Computed values

Task: estimate the rev-vdW-DF2 result for CH₂CHCO* dissociation to CHCHCO* + H* at the (111) surface of rhodium (remark: not checked against measurements).
Answer: reaction energy at infinite separation of the adsorbed species -0.02 eV

Task: estimate the B2GP-PLYP-D3(BJ)//ωB97X-D3(BJ) result for the gas-phase ion-pair formation e⁻ + SiMe2(OSiMe3) → SiMe(OSiMe3)⁺ + CH3⁻ + e⁻ (remark: not checked against measurements).
Answer: 0 K thermochemical threshold energy 9.79 eV

Q: What does transition-state theory on ωB97M(2)//PBE0-D3(BJ) give for the gas-phase reaction GaCl2(NHEt) → GaCl2(NH2) + C2H4 (remark: not checked against measurements)?
A: The log10(k∞/s⁻¹) at 200 °C is -21.8, the log10(k∞/s⁻¹) at 300 °C is -15.7 and the log10(k∞/s⁻¹) at 400 °C is -11.4.

Q: What does DFT-HSE06 give for a Fe atom occupying a Ge lattice site in cristobalite-like germanium diselenide (space group I-42d) (remark: less sure for a partly filled d or f shell; the host's gap may be too narrow; this method missed its lab check)?
A: The acceptor ionization energy (0/-) is 0.45 eV, the trap depth Ec − Et (0/-) is 2.03 eV, the trap level Et − Ev (-/2-) is 1.75 eV and the trap depth Ec − Et (-/2-) is 0.73 eV.

Q: What does DFT-r2SCAN give for an O atom (bonded to 1 In, 1 Ga and 2 Zn; 3.62 Å from the defect) at an O vacancy (charge +2; the missing O was bonded to 1 In, 1 Ga and 1 Zn; nearest metals Zn at 2.3 Å, In at 2.6 Å, Ga at 2.7 Å, Zn at 3.2 Å and In at 3.4 Å) in InGaZnO₄ with an amorphous structure (remark: such values missed their lab check; a learned potential made the glass)?
A: The ¹⁷O quadrupolar coupling constant C_Q is 3.02 MHz and the quadrupolar asymmetry parameter ηQ is 0.89.

Task: estimate the DFT-r2SCAN result for the complex formed by a B atom occupying a Si lattice site and an interstitial H atom in hafnon (hafnium silicate) (charge 0, C1 symmetry, local vibrational mode: the 4th highest of 4, shared by the defect's B and H, in a phonon gap).
Answer: angle between the c axis and the displacement of the defect B atom 52 °

Q: What does r2SCAN + spin-orbit coupling give for LaNi₂Si (space group R-3m) (remark: not checked against measurements)?
A: The ballistic conductance per unit area across the (0001) plane is 0.366 ×10¹⁵ S/m², the ballistic conductance per unit area across the (10-10) plane is 0.733 ×10¹⁵ S/m², the ballistic conductance per unit area across the (11-20) plane is 0.716 ×10¹⁵ S/m², the ballistic conductance per unit area across the (10-11) plane is 0.732 ×10¹⁵ S/m² and the orientation-averaged ballistic conductance per unit area is 0.634 ×10¹⁵ S/m².

Task: estimate the r2SCAN+rVV10//rev-vdW-DF2 result for CH₃N(CH₂)CH₃ adsorbed on the W (110) facet (remark: the same calculation in rev-vdW-DF2 missed its lab check).
Answer: formation energy (gas-phase references: CH₄, NH₃, H₂) 1.36 eV

Task: estimate the rev-vdW-DF2//r2SCAN+rVV10 result for the reaction Hf(HCOO)4* → Hf vacancy + Hf(HCOO)4(g) at a top Hf atom (originally bonded to already come out onto the surface, 6.3 Å from its site, and has 6 F) on fluorinated (-111) surface of monoclinic HfO₂ with 18.3 F atoms per nm² (1.31 nm² cell of a rebuilt version of the surface) (remark: not checked against measurements; the surface has many rebuilt forms, and lower ones may exist; the surface is metastable, as it has a lower form).
Answer: desorption energy (E_des) of the etch product 3.69 eV

Q: What does optB88-vdW//rev-vdW-DF2 give for the reaction RuO(dmbd)* → Ru(dmbd)* + O* on Ru(0001) (dmbd: 2,3-dimethylbutadiene) (remark: the same calculation in rev-vdW-DF2 missed its lab check)?
A: The activation energy (Ea) relative to the adsorbed reactant state is 0.10 eV.

Q: What does r2SCAN+rVV10 give for a surface N atom (bonded to 2 H and Si, and to In of the adsorbate; donating an H bond to N; level with the adsorbate-free surface's top heavy atom) beside intact adsorbed InMe3 on β-Si₃N₄(0001) surface with 6.0 NH₂ and 6.0 NH groups per nm² (areal coverage of 0.67 per square nanometer)?
A: The interatomic distance between bonded N and H atoms is 1.02 Å, the interatomic distance between bonded N and Si atoms is 1.76 Å, the substrate–adsorbate bond distance d(N–In) is 2.37 Å and the H···N distance as donor D in D–H···N is 2.05 Å.

Q: What does PBEsol on r2SCAN geometries give for interstitial Al in amorphous Na₂Si₂O₅ (q = +3, mean over supercells) (remark: not checked against measurements; a learned potential made the glass; a lower path may be missing)?
A: The ΔE‡ for 10 Å migration from the lowest-energy site is 3.40 eV.

Task: estimate the ωB97X-D3(BJ) result for the gas-phase reaction Hf(CH3O)(MeCp)2(CH3) + Si(NH2)4 → Hf(MeCp)2(CH3)(NH2) + Si(NH2)3(OCH3) (second reactant: a molecular model of an amino group; surface modeled: silicon nitride).
Answer: newly formed Hf–N bond distance in product 1 2.06 Å, MBO(Hf–N) for the new bond in the first product 1.17, partial atomic charge (Hirshfeld) on Hf in product 1 0.53 e, newly formed Si–O bond distance in product 2 1.65 Å, Mayer's bond order for the new silicon-oxygen bond in the second-listed product 1.14 and Hirshfeld atomic charge of Si in the second reaction product 0.49 e

Task: estimate the HSE06 on r2SCAN+rVV10 geometries result for Be-doped rocksalt ZnO with 8.33% of the cation sites substituted (fully relaxed Zn₄₄Be₄O₄₈ supercell, one special quasi-random structure) (remark: the same calculation in r2SCAN+rVV10 missed its lab check).
Answer: total energy difference with respect to the wurtzite phase 307.2 meV per formula unit

Task: estimate the r2SCAN+rVV10 result for an anatase cell of 8 TiO₂ units with magnesium replacing 1 of the titanium atoms and 2 H in the interstices (stress-free P1 structure, lowest-energy arrangement identified, parent anatase axes, a ≤ b) (remark: not checked against measurements).
Answer: unit cell parameter a 3.767 Å, b-axis lattice constant 3.768 Å, lattice constant c 9.629 Å, cell volume per formula unit 34.17 Å³ and maximum deviation of the cell angles from 90° 0.4 °

Task: estimate the DFT-r2SCAN result for interstitial-O-containing asymmetric Σ27 GB in bcc Mo, planes (1 -4 1)/(-11 -4 5), misorientation angle 35.4° (MLFF-screened site, rank 18 out of 87 counting from the most stable, areal solute concentration 0.79 atoms/nm²) (remark: not checked against measurements; the solute changed the boundary's structure).
Answer: ΔE_seg (reference: solute at its most stable site in bulk Mo, negative = favourable) -2.17 eV

Task: estimate the r2SCAN on HSE06 geometries result for a vacant O site in cubic yttrium oxide (space group Ia-3) (charge +1, spin 1/2, about C1 symmetry, nucleus: O with 4 Y at 2.24 to 2.34 Å, 2.31 Å from the atom with the most spin) (remark: in a test radical the isotropic part was over 25% off the all-electron value).
Answer: isotropic ¹⁷O HFCC -8.39 MHz and ¹⁷O anisotropic hfi parameter (A∥ − a)/2 -2.03 MHz

Task: estimate the ωB97X-D3(BJ) result for gaseous SiH2Cl2⁻ (doublet, anion of: dichlorosilane (DCS)).
Answer: Si–H distance (center to ligand) 1.490 Å, Si–Cl distance (center to ligand) 2.298 Å, chlorine–silicon–chlorine angle 165 °, minimum Cl-Si-H angle 94 °, largest ∠Cl–Si–H 95 ° and hydrogen–silicon–hydrogen angle 109 °

Q: What does transition-state theory on rev-vdW-DF2//r2SCAN+rVV10 give for the reaction PH3(g) → PH2* + H* (dissociative adsorption) at the two atoms of one dimer (bare Si and bare Si) on otherwise Cl-covered Si(001)-2×1 (2.36 nm² cell) (remark: r2SCAN+rVV10 missed its lab check on barriers)?
A: The log10 of the surface reaction rate constant in s⁻¹, starting from the adsorbed state, at 400 °C is 8.1, the log10 of the surface reaction rate constant in s⁻¹, starting from the adsorbed state, at 600 °C is 9.1, the log10 of the surface reaction rate constant in s⁻¹, starting from the adsorbed state, at 800 °C is 9.8 and the log10 of the surface reaction rate constant in s⁻¹, starting from the adsorbed state, at 1000 °C is 10.3.

Q: What does CCSD(T)//ωB97X-D3(BJ) give for the gas-phase dissociative electron attachment e⁻ + GeH2(vinyl) → GeH2 + C2H3⁻ (remark: not checked against measurements)?
A: The 0 K thermochemical threshold energy is 1.89 eV.

Task: estimate the HSE06 on r2SCAN geometries result for an O atom (bonded to 2 In and 2 Zn; 2.24 Å from the defect) at an O vacancy (charge +2; the missing O was bonded to 1 In and 4 Zn; nearest metals Zn at 2.0 Å, Zn at 2.0 Å, In at 2.3 Å, Zn at 2.8 Å and Zn at 2.9 Å) in a-InZnO (In:Zn = 1:3) (remark: such values missed their lab check; a learned potential made the glass).
Answer: ¹⁷O quadrupolar coupling constant C_Q 1.50 MHz

Q: What does DFT-PBEsol give for Ti on Si's site in VSi2 (space group P6222) (remark: not checked against measurements)?
A: The defect formation energy relative to the lowest-energy Ti site at the V-rich limit where a native defect becomes spontaneous is 0.00 eV, the defect formation energy relative to the lowest-energy Ti site at the Si-rich limit where a native defect becomes spontaneous is 5.18 eV and the relative formation energy of Ti (most stable site = 0) at chemical potentials midway between the two limits is 2.52 eV.

Task: estimate the scalar-relativistic MP2 result for an isolated neutral V–As atom pair (lowest-energy electronic solution found, head-on encounter, energy as ECM) (remark: not checked against measurements).
Answer: distance of closest approach r0 at E = 1000 eV 0.537 Å and distance of closest approach r0 at E = 3000 eV 0.3777 Å

Q: What does transition-state theory on rev-vdW-DF2//r2SCAN+rVV10 give for the reaction SiH3CH3(g) → SiH3* + CH3* (dissociative adsorption; SiH3 goes to the Ge atom and CH3 to the Si atom) at neighbouring atoms of two dimers in one row (bare Si and bare Ge) on H/Si(001)-(2×1), H-covered everywhere but the reaction site (slab model with a 2.36 nm² lateral cell) (remark: r2SCAN+rVV10 missed its lab check on barriers)?
A: The log10 of the number of barrier crossings per second per free site from the gas at 1 Torr, 400 °C is -2.5, the log10 of the number of barrier crossings per second per free site from the gas at 1 Torr, 600 °C is -1.5, the log10 of the number of barrier crossings per second per free site from the gas at 1 Torr, 800 °C is -0.8, the log10 of the number of barrier crossings per second per free site from the gas at 1 Torr, 1000 °C is -0.3, the log10 of the surface reaction rate constant in s⁻¹, starting from the adsorbed state, at 400 °C is 3.6 and the log10 of the surface reaction rate constant in s⁻¹, starting from the adsorbed state, at 600 °C is 5.6.

Q: What does DFT-r2SCAN give for S at the coincidence interface of Ir(111) with Si-terminated 3C-SiC(111) (one solute atom per 0.77 nm², matched at 4:3 surface cells, rotated by 30°, SiC strained by 1.9% and 1.9%) (remark: this method missed its lab check; an idealized interface, with no sites tried inside the SiC; the conductor would break within itself first)?
A: The change in Griffith work of interfacial separation per solute atom (Rice-Wang, negative if embrittling), solute on the iridium fracture surface is -3.79 eV and the change in work of separation per unit area (solute on the Ir fracture surface) is -0.79 J/m2.

Q: What does B2GP-PLYP-D3(BJ)//ωB97X-D3(BJ) give for the gas-phase dissociation VO → V + O (remark: not checked against measurements; a ground state's spin is unsure)?
A: The bond dissociation energy (BDE) at 0 K is 6.44 eV.

Q: What does DFT-HSE06 give for a vanadium atom occupying a Si lattice site in alpha-quartz silica (lowest-energy configuration for each charge state) (remark: the supercell may bias an open shell's anisotropy; not checked against measurements)?
A: The lowest principal value of the force dipole tensor at defect charge q = 0 (positive when it dilates the crystal) is 0.1 eV, the intermediate eigenvalue of the elastic dipole tensor in charge state 0 (positive for lattice expansion) is 1.0 eV and the highest principal component of the elastic dipole tensor, P_max (charge state 0, positive for expansion of the host) is 5.5 eV.

Task: estimate the harmonic transition-state theory on rev-vdW-DF2 result for Ta–Cl bond scission of TaCl* to Ta* + Cl* over the Si termination of TaSi₂(10-12) (remark: this method missed its lab check on barriers).
Answer: log10 of the forward rate constant in s⁻¹ at 200 °C -4.9, log10 of the forward rate constant in s⁻¹ at 300 °C -1.9, log10 of the forward rate constant in s⁻¹ at 400 °C 0.2 and log10 of the reverse rate constant in s⁻¹ at 300 °C, per site at unit coverages 9.7

Q: What does r2SCAN-D4/SMD//B3LYP-D4 with no outer waters and a literature proton hydration energy give for the aqueous equilibrium [TaO(OH)3(H2O)2] + H2PO2⁻ + H⁺ ⇌ [Ta(H2PO2)(OH)4(H2O)] + H2O (ligand, in any protonation state: hypophosphite) (remark: not checked against measurements, and ωB97M-V/SMD's mean absolute error on binding constants is 8.1 log units)?
A: The common logarithm of the reaction equilibrium constant at 25 °C is 11.4.

Task: estimate the PW6B95-D3(BJ)//ωB97X-D3(BJ) result for the reactant complex of the gas-phase reaction Hf(CH3O)(MeCp)2(CH3) + Si(OH)(NH2)3 → Hf(OSi(NH2)3)(MeCp)2(CH3) + CH3OH (singlet; second reactant: a molecular model of a silanol on nitride; surface modeled: silicon nitride) (remark: not checked against measurements).
Answer: enthalpy minus the summed enthalpies of the isolated reactants, all at 298 K -39.4 kJ/mol

Q: What does PBEsol on r2SCAN geometries give for Au diffusion by exchange with a vacancy in tungsten disilicide (space group I4/mmm) (substitutional on the W site, paired with V_W) (remark: not checked against measurements; may not be converged with the cell's size)?
A: The solute–vacancy binding energy (positive = attractive) is 0.43 eV.

Task: estimate the DFT-r2SCAN result for an In atom (bonded to 6 O; 3.59 Å from the defect) at an O vacancy holding one H (charge +1; as H on metal; the missing O was bonded to 2 In and 1 Ga; nearest metals Ga at 2.0 Å, In at 2.4 Å, In at 2.7 Å, In at 3.1 Å and In at 3.3 Å) in amorphous multicomponent oxide with In, Ga and Zn cations in a mole ratio of 10:1:1 (remark: not checked against measurements; a learned potential made the glass; without the cell's charged background, about 0.2 eV higher per unit of positive charge; with the core hole its sign may differ).
Answer: In 1s binding energy shift in the initial-state approximation, relative to the In mean in the pristine film 0.00 eV and change in the atom's initial-state In 1s binding energy on introducing the defect 0.08 eV